Calculated properties

According to r²SCAN+rVV10, the reaction O-H* + SiH2I2 → O-SiH2I* + HI (first ligand exchange) on a-SiO2 surface, OH coverage 4.1 nm⁻² (A = 1.45 nm² per surface cell) (remark: one patch of a glass that a learned potential made) has a length of the new Si-O bond in the product of 1.66 Å and a length of the new H-O bond in the product of 0.97 Å.